First-principles data

When PdNi3 in P4/mmm (-1.2% [110] uniaxial strain) is calculated with MEAM (force field), the ΔE vs. the undeformed cell is 0.736 meV per atom and the uniaxial tensile stress (negative in compression) is -1.612 GPa.

When CaPb2 in P63/mmc is calculated with r2SCAN+SOC, the volume is 32.1 Å³ per atom.